PBE0-D3(BJ)//ωB97X-D3(BJ) predicts that the reaction TiI4(g) + SiH2Cl2(g) → Ti(SiHCl2)I3(g) + HI(g) (remark: not checked against measurements) has a ΔH_rxn at 298 K of 144.8 kJ/mol.
detailed balance with unit sticking on optB88-vdW//rev-vdW-DF2 predicts that SiF3CH3 on the (110) surface of tungsten (remark: the same calculation in rev-vdW-DF2 missed its lab check on binding energies) has a log10(k_des/s⁻¹) at 200 °C of 11.7, a log10(k_des/s⁻¹) at 300 °C of 12.3 and a log10(k_des/s⁻¹) at 400 °C of 12.6.
HSE06 on r²SCAN+rVV10 geometries gives a free-standing (011) film of 8 cation layers cut from monoclinic (P21/c) ZrO2 (with 1 × (3 O replaced by 2 N) on each face per 38 Å² cell) (remark: not checked against measurements) an E_surf (mean of both faces, relative to the crystal and free NH3 and H2O at 0 K) of 3.42 J m-2, an energy with respect to the bulk monoclinic (P21/c) phase and isolated NH3 and H2O molecules at 0 K of 1012.0 meV per cation, an energy of the substituted film plus released H2O minus that of the bare film plus consumed NH3, per 3 O replaced by 2 N of 4.578 eV, a vacuum-level difference ΔE_vac between the two sides (absolute value) of 0.00 eV and an ionisation energy minus that of the adsorbate-free film (taken from the bulk valence band edge, mean of both sides) of -0.52 eV.
HSE06 gives wurtzite Zn0.67Mg0.33O with Zr on 4.17% of the cation sites and compensating vacancies on 4.17% of the cation sites (stress-free, one quasi-random Zn28Mg16Zr2O48 cell) (remark: not checked against measurements) a basal-plane static dielectric constant at fixed strain of 7.09 and a static k value along c at fixed strain of 10.65.
r²SCAN+rVV10 gives an isolated slab with 6 metal-atom layers built from bulk P42/nmc HfO2 in the (001) orientation (hkl in the 3.6 × 3.6 × 5.2 Å cell setting, NH-for-O substitution at 2 per 25 Å² on each face) (remark: not checked against measurements; it may have no barrier to the lower form; only metastable) a surface stress component parallel to the 5.04 Å lattice vector (positive = tensile) of 0.56 N/m, a surface stress τ transverse to the 5.04 Å unit-cell edge (τ > 0 tensile) of 0.56 N/m and an absolute in-plane shear surface stress parallel to the 5.04 Å cell edge of 5.06 N/m.
r²SCAN+rVV10//rev-vdW-DF2 predicts that solid Zn(C8H16NS2)2 (C8H16NS2 has SMILES CCCN(C(=S)[S-])C(C)CC) (molecular crystal, sp. gr. P21/c, Z_prim = 4, one ordered configuration of the disordered crystal) (remark: the same calculation in rev-vdW-DF2 missed its lab check on differences between like compounds) has a vibrationless sublimation energy Δ_subE at 0 K of 178.2 kJ/mol and an enthalpy of sublimation at 298 K of 174.6 kJ/mol.
rev-vdW-DF2 on r²SCAN+rVV10 geometries gives one fluorine atom on defect-free free-standing single-layer hexagonal BN (landing-site geometry) a magnetic moment from the integrated net spin density of 1 μ_B.
PBEsol on r²SCAN geometries gives Co diffusing by the vacancy mechanism in zirconium nitride (Fm-3m) (replacing nitrogen, with a nitrogen-site vacancy as its partner) (remark: not checked against measurements; activation energies built on it missed their lab check) a migration barrier in all three dimensions of 2.90 eV and a highest saddle-point energy for solute jumps, relative to the most stable solute–vacancy pair of 2.26 eV.
a mean-field microkinetic model on rev-vdW-DF2 (worse than guessing on published processes) predicts that thermal ALD of rhodium on (111)-oriented rhodium by sequential exposure to Rh(C2H4)2(acetylacetonate) and Si2H6 (doses: 10 Pa for 2 s then 100 Pa for 10 s, with 5 s purges, acac: acetylacetonate) (remark: this model missed its lab check; the model has no sink for the precursor's carbon, so any that stays limits growth; saturation is unsure, as dense layers rebuild the surface; no growth of Rh, with solid Si favoured; that may be false, as this functional puts deposition too far uphill) has a net growth per cycle (GPC) of Rh at 300 °C of 0.00 atoms/nm².
PBEsol (partly with r²SCAN force constants) + T-matrix and Boltzmann transport predicts that N-site H in boron nitride (F-43m) (charge state +1, 1 unpaired electron, free-carrier scattering neglected, defect concentration 1 × 10²⁰ cm⁻³) (remark: the same calculation in r2SCAN missed its lab check on dopants that give free carriers; leaves out scattering by the defect's spin or reorientation; from a small supercell, whose images affect the defect strongly) has a lattice thermal conductivity at 300 K with defect scattering from the mass difference only of 754 W/m-K.
r²SCAN+rVV10 with PBEsol's Born charges and ε∞ predicts that Ruddlesden-Popper Sr3Zr2O7 ((001) film at -2% biaxial strain, space group Cmc21, the ideal Ruddlesden-Popper cell's axes a ≤ b, single domain at 0 K and fixed strain) (remark: not checked against measurements) has a lowest eigenvalue of ε(0) of 19.1, a median eigenvalue of the static permittivity tensor εs of 27.6 and a max. principal static k-value of 33.5.
r²SCAN+rVV10//rev-vdW-DF2 gives dissociation of adsorbed SiHCl3 into adsorbed SiCl3 and an adsorbed H atom on Si-terminated MnP-type RhSi(011) (axes b < a < c) (remark: not checked against measurements) a ΔE_rxn (species adsorbed separately) of -1.07 eV.